Computed values

rhombohedral Li5NCl2 (#166) (300 K) was studied in DFT-r2SCAN, where its third-order anharmonic force in classically sampled thermal configurations as a percent of the harmonic force equals 22, its four-phonon scattering as a percentage of all scattering of heat-carrying phonons equals 18 and its coherence contribution to lattice thermal conductivity in percent equals 19. Within DFT-r2SCAN, Sr4RuO6 (R-3c) (at 300 K) is found to have a third-order anharmonic force in classically sampled thermal configurations as a percent of the harmonic force of 15, a four-phonon scattering as a percentage of all scattering of heat-carrying phonons of 5 and a coherence contribution to lattice thermal conductivity in percent of 11. Within DFT-r2SCAN, GaAlN2 (P3m1) (at 600 K) is found to have a third-order anharmonic force in classically sampled thermal configurations as a percent of the harmonic force of 18, a four-phonon scattering as a percentage of all scattering of heat-carrying phonons of 6 and a coherence contribution to lattice thermal conductivity in percent of 0.00. monoclinic bismuth disulfide (#12) (300 K) was studied in r2SCAN+rVV10, where its third-order anharmonic force in classically sampled thermal configurations as a percent of the harmonic force equals 20, its four-phonon scattering as a percentage of all scattering of heat-carrying phonons equals 12 and its coherence contribution to lattice thermal conductivity in percent equals 8. tetragonal SnZn2SiAs4 (#82) (300 K) was studied in DFT-r2SCAN, where its third-order anharmonic force in classically sampled thermal configurations as a percent of the harmonic force equals 17, its four-phonon scattering as a percentage of all scattering of heat-carrying phonons equals 9 and its coherence contribution to lattice thermal conductivity in percent equals 1. Within r2SCAN+U, Sr4CoTaO8 (Cmmm) (at 600 K) is found to have a third-order anharmonic force in classically sampled thermal configurations as a percent of the harmonic force of 20, a four-phonon scattering as a percentage of all scattering of heat-carrying phonons of 14 and a coherence contribution to lattice thermal conductivity in percent of 16. Within DFT-r2SCAN, orthorhombic Zr2S (#58) (300 K) is found to have a third-order anharmonic force in classically sampled thermal configurations as a percent of the harmonic force of 14, a four-phonon scattering as a percentage of all scattering of heat-carrying phonons of 2 and a coherence contribution to lattice thermal conductivity in percent of 4. rhombohedral GaCdSbS (#160) (600 K) was studied in r2SCAN+rVV10, where its third-order anharmonic force in classically sampled thermal configurations as a percent of the harmonic force equals 27, its four-phonon scattering as a percentage of all scattering of heat-carrying phonons equals 30 and its coherence contribution to lattice thermal conductivity in percent equals 1. triclinic Ba2Te3 (#2) (300 K) was studied in r2SCAN+rVV10, where its third-order anharmonic force in classically sampled thermal configurations as a percent of the harmonic force equals 24, its four-phonon scattering as a percentage of all scattering of heat-carrying phonons equals 10 and its coherence contribution to lattice thermal conductivity in percent equals 11. Within r2SCAN+rVV10, tetragonal CuTl2LiSe4 (#82) (300 K) is found to have a third-order anharmonic force in classically sampled thermal configurations as a percent of the harmonic force of 25, a four-phonon scattering as a percentage of all scattering of heat-carrying phonons of 19 and a coherence contribution to lattice thermal conductivity in percent of 2. Within r2SCAN+U, triclinic BiMnB2O6 (#2) (600 K) is found to have a third-order anharmonic force in classically sampled thermal configurations as a percent of the harmonic force of 19, a four-phonon scattering as a percentage of all scattering of heat-carrying phonons of 14 and a coherence contribution to lattice thermal conductivity in percent of 29. orthorhombic IrCuBi2O8 (#65) (300 K) was studied in DFT-r2SCAN, where its third-order anharmonic force in classically sampled thermal configurations as a percent of the harmonic force equals 16, its four-phonon scattering as a percentage of all scattering of heat-carrying phonons equals 12 and its coherence contribution to lattice thermal conductivity in percent equals 5. trigonal RuRhSrO6 (#149) (300 K) was studied in DFT-r2SCAN, where its third-order anharmonic force in classically sampled thermal configurations as a percent of the harmonic force equals 17, its four-phonon scattering as a percentage of all scattering of heat-carrying phonons equals 6 and its coherence contribution to lattice thermal conductivity in percent equals 5. As2O5 (P212121) (at 600 K) was studied in DFT-r2SCAN, where its third-order anharmonic force in classically sampled thermal configurations as a percent of the harmonic force equals 18, its four-phonon scattering as a percentage of all scattering of heat-carrying phonons equals 27 and its coherence contribution to lattice thermal conductivity in percent equals 28. Within DFT-r2SCAN, trigonal ZrSc2Ag2S6 (#162) (300 K) is found to have a third-order anharmonic force in classically sampled thermal configurations as a percent of the harmonic force of 20, a four-phonon scattering as a percentage of all scattering of heat-carrying phonons of 25 and a coherence contribution to lattice thermal conductivity in percent of 31. Within r2SCAN+U, orthorhombic VCdO3 (#62) (600 K) is found to have a third-order anharmonic force in classically sampled thermal configurations as a percent of the harmonic force of 23, a four-phonon scattering as a percentage of all scattering of heat-carrying phonons of 19 and a coherence contribution to lattice thermal conductivity in percent of 21. monoclinic Hf3Ba2O8 (#12) (300 K) was studied in DFT-r2SCAN, where its third-order anharmonic force in classically sampled thermal configurations as a percent of the harmonic force equals 15, its four-phonon scattering as a percentage of all scattering of heat-carrying phonons equals 4 and its coherence contribution to lattice thermal conductivity in percent equals 5. monoclinic In2Ba3As4 (#15) (600 K) was studied in r2SCAN+rVV10, where its third-order anharmonic force in classically sampled thermal configurations as a percent of the harmonic force equals 28, its four-phonon scattering as a percentage of all scattering of heat-carrying phonons equals 19 and its coherence contribution to lattice thermal conductivity in percent equals 29. Within DFT-r2SCAN, orthorhombic ZnMgO2 (#26) (300 K) is found to have a third-order anharmonic force in classically sampled thermal configurations as a percent of the harmonic force of 21, a four-phonon scattering as a percentage of all scattering of heat-carrying phonons of 6 and a coherence contribution to lattice thermal conductivity in percent of 1. orthorhombic SbOF3 (#19) (600 K) was studied in DFT-r2SCAN, where its third-order anharmonic force in classically sampled thermal configurations as a percent of the harmonic force equals 23, its four-phonon scattering as a percentage of all scattering of heat-carrying phonons equals 28 and its coherence contribution to lattice thermal conductivity in percent equals 40. Within DFT-r2SCAN, cubic promethium(III) oxide (#206) (300 K) is found to have a third-order anharmonic force in classically sampled thermal configurations as a percent of the harmonic force of 15, a four-phonon scattering as a percentage of all scattering of heat-carrying phonons of 3 and a coherence contribution to lattice thermal conductivity in percent of 7. Within DFT-r2SCAN, CrB-type vanadium monoboride (600 K) is found to have a third-order anharmonic force in classically sampled thermal configurations as a percent of the harmonic force of 14, a four-phonon scattering as a percentage of all scattering of heat-carrying phonons of 3 and a coherence contribution to lattice thermal conductivity in percent of 0.00. orthorhombic BeCdSe2 (#26) (600 K) was studied in DFT-r2SCAN, where its third-order anharmonic force in classically sampled thermal configurations as a percent of the harmonic force equals 29, its four-phonon scattering as a percentage of all scattering of heat-carrying phonons equals 19 and its coherence contribution to lattice thermal conductivity in percent equals 3. cubic Ca3SrF8 (#221) (600 K) was studied in DFT-r2SCAN, where its third-order anharmonic force in classically sampled thermal configurations as a percent of the harmonic force equals 28, its four-phonon scattering as a percentage of all scattering of heat-carrying phonons equals 17 and its coherence contribution to lattice thermal conductivity in percent equals 25. Within DFT-r2SCAN, chalcopyrite-type ZGP (600 K) is found to have a third-order anharmonic force in classically sampled thermal configurations as a percent of the harmonic force of 23, a four-phonon scattering as a percentage of all scattering of heat-carrying phonons of 16 and a coherence contribution to lattice thermal conductivity in percent of 1. Within DFT-r2SCAN, monoclinic Ga2Cu2SeS3 (#5) (300 K) is found to have a third-order anharmonic force in classically sampled thermal configurations as a percent of the harmonic force of 21, a four-phonon scattering as a percentage of all scattering of heat-carrying phonons of 12 and a coherence contribution to lattice thermal conductivity in percent of 1. Within DFT-r2SCAN, monoclinic sodium orthoantimonate (#13) (600 K) is found to have a third-order anharmonic force in classically sampled thermal configurations as a percent of the harmonic force of 24, a four-phonon scattering as a percentage of all scattering of heat-carrying phonons of 25 and a coherence contribution to lattice thermal conductivity in percent of 30. Ca7NiIr2O12 (R32) (at 300 K) was studied in r2SCAN+U, where its third-order anharmonic force in classically sampled thermal configurations as a percent of the harmonic force equals 15, its four-phonon scattering as a percentage of all scattering of heat-carrying phonons equals 10 and its coherence contribution to lattice thermal conductivity in percent equals 30. Within DFT-r2SCAN, orthorhombic lithium orthogermanate (#63) (300 K) is found to have a third-order anharmonic force in classically sampled thermal configurations as a percent of the harmonic force of 20, a four-phonon scattering as a percentage of all scattering of heat-carrying phonons of 5 and a coherence contribution to lattice thermal conductivity in percent of 6. Within DFT-r2SCAN, pyrite-type palladium pernitride (600 K) is found to have a third-order anharmonic force in classically sampled thermal configurations as a percent of the harmonic force of 28, a four-phonon scattering as a percentage of all scattering of heat-carrying phonons of 20 and a coherence contribution to lattice thermal conductivity in percent of 6. Within r2SCAN+U, GeVO4 (I41md) (at 300 K) is found to have a third-order anharmonic force in classically sampled thermal configurations as a percent of the harmonic force of 12, a four-phonon scattering as a percentage of all scattering of heat-carrying phonons of 4 and a coherence contribution to lattice thermal conductivity in percent of 3. half-Heusler NiHfSi (300 K) was studied in DFT-r2SCAN, where its third-order anharmonic force in classically sampled thermal configurations as a percent of the harmonic force equals 11, its four-phonon scattering as a percentage of all scattering of heat-carrying phonons equals 3 and its coherence contribution to lattice thermal conductivity in percent equals 0.00.